Computed values

Compound & Space group & Functional & Remark & Formation energy [eV per atom] & measured \\
\hline
Co1 Cu3 & Pm-3m, #221 & PBE & - & 0.18 & - \\
NaSH (sodium hydrogen sulfide) & Pbcm, #57 & PBEsol & - & -0.70 & NaSH (R-3m): formation enthalpy = -238.9 kJ/mol (298.15 K) \\
La1 Se3 Y1 & P3m1, #156 & SCAN & doubtful: it includes the strain energy of another functional's geometry & -2.10 & - \\
In2 La1 O6 Sc1 & P-6m2, #187 & MACE-MPA-0 (machine-learned potential) & - & -2.44 & - \\